Calculated properties

* Tl2LiAgIBrCl2 (No. 25): BEEF-vdW calculated band gap 2.3 eV
* Pd3Ag4 (Immm): hybrid DFT (HSE06) calculated band gap 0.0 eV
* Li2CdSiSeS2Te (P1): HSE12 calculated band gap 3.0 eV
* FeAu4 (No. 139): hybrid DFT (HSE06) calculated band gap 0.0 eV
* Sn2BiSbSe6 (R3): r²SCAN0 calculated band gap 1.1 eV
* Ag2CdSiS2Te2 (Fmm2): M08-SO calculated band gap 2.6 eV
* RbKSrCr2O8 (R3m): hybrid DFT (HSE06) calculated band gap 4.5 eV
* Nb5Te4 (No. 87): HSEsol calculated band gap 0.0 eV
* ScAgGa (No. 189), (10-10) face, 19.2 Å thick layer: mBEEF calculated band gap 0.0 eV
* NbGe (No. 198), (001) face, 15.3 Å thick layer: r²SCAN+SOC calculated band gap 0.0 eV
* Y2RuNi (No. 123), (110) face, 11.9 Å thick layer: hybrid DFT (HSE06) calculated band gap 0.0 eV
* Y2Ni3Cu (No. 194), (10-10) face, 4.4 Å thick layer: N12 calculated band gap 0.0 eV
* LaRuPdSi2 (No. 119), (100) face, 10.3 Å thick layer: DFT (r2SCAN) calculated band gap 0.0 eV
* Sn3AsTe2, (110) film, about 12 Å thick (on the ordered crystal's own axes), with Pb for the outermost Sn: hybrid DFT (HSE06) calculated band gap 0.0 eV
* V4W (R-3m), (11-20) surface, 8.5 Å film: hybrid DFT (HSE06) calculated band gap 0.0 eV
* La5Ag3 (No. 123), (110) face, 10.6 Å thick layer: HSEsol calculated band gap 0.0 eV
* CoNi2Zn (No. 166): hybrid DFT (HSE06) calculated band gap 0.0 eV
* CoNi2 (No. 15), (001) face, 12.0 Å thick layer: DFT (r2SCAN) calculated band gap 0.0 eV
* ordered Zr0.5Ti0.5As (No. 186), (11-20) face, 5.5 Å thick layer: DFT (r2SCAN) calculated band gap 0.0 eV
* As4SO3 (No. 1): rVV10 calculated band gap 0.2 eV
* AuAg4 (No. 166), (10-11) face, 9.9 Å thick layer: hybrid DFT (HSE06) calculated band gap 0.0 eV
* Pb4GeTe5 (No. 79): DFT-PBEsol calculated band gap 0.7 eV
* SrMgZnSb2O8 (P3): PBEsol+D3 calculated band gap 2.0 eV
* SrAu2SiSe4 (I222), (100) surface, 13.1 Å film: HISS calculated band gap 2.9 eV
* Y2Rh2Zn (No. 15), (100) face, 9.5 Å thick layer: hybrid DFT (HSE06) calculated band gap 0.0 eV
* CsYbS2 (No. 166), (11-20) face, 7.9 Å thick layer: SCAN+rVV10 (remark: 4f levels left out) calculated band gap 2.8 eV
* Nb2GaN (P63/mmc): hybrid DFT (HSE06) calculated band gap 0.0 eV
* AgCuSn (No. 216): hybrid DFT (HSE06) calculated band gap 0.0 eV
* ScFe4P2 (No. 136), (001) face, 8.8 Å thick layer: HISS calculated band gap 0.0 eV
* Ru4RhNi (No. 156), (11-20) face, 4.0 Å thick layer: DFT (r2SCAN) calculated band gap 0.0 eV
* Ti3Mo2Pt (No. 123), (110) face, 4.4 Å thick layer: hybrid DFT (HSE06) calculated band gap 0.0 eV
* SnGeSe2 (P21/m), sheet, 2 layers: hybrid DFT (HSE06) calculated band gap 1.5 eV